Crystal	Symmetry	Case	Method	Remark	Result
PtAl	P2₁3	Pt vacancy defect	RPBE	the same calculation in r2SCAN missed its lab check on diffusion in compounds	effective formation energy at 300 °C and exact stoichiometry 1.41 eV
Si surface vacancy on Si/Ti-terminated C49-TiSi₂(001)	-	without surface reconstruction	DFT (PBEsol)	not checked against measurements; this ideal face wouldn't be stable in equilibrium	effective formation energy at 300 °C relative to the stoichiometric bulk crystal 0.98 eV